compound & space group & system & method & result \\
\hline
Hf3Te2 & I4/mmm & - & rev-vdW-DF2 & density of states within about 0.4 eV of the Fermi level 0.607 states/eV per atom \\
Zr5Cu2Al & C2/m & - & r2SCAN & lattice constant a 6.122 Å; lattice constant b 6.123 Å; lattice constant c 8.689 Å \\
ordered Mg0.5Zn0.5Se & Pmc2_1 & - & PBEsol & lowest optical phonon at the zone centre (negative if imaginary) 47.45 cm⁻¹ \\
RhPdBi4 & P4/mmm & Cd substituting for Bi, 1 in 16 & PBEsol & substitution energy 0.47 eV \\
Y3Ru2Ni & P4/mmm & - & LDA & density of states within about 0.4 eV of the Fermi level 0.579 states/eV per atom \\
Y2Cu2P3 & P-1 & neutral P-on-Cu antisite (site 2 of 2), 28-atom cell & AM05 & density of states within about 0.4 eV of the Fermi level 0.236 states/eV per atom \\
Zn4STeSe2 & Pm & - & SevenNet-l3i5 (machine-learned potential) & formation energy -0.65 eV per atom \\
Sc6O4N & C2 & - & SevenNet-l3i5 (machine-learned potential) & volume 12.5 Å³ per atom \\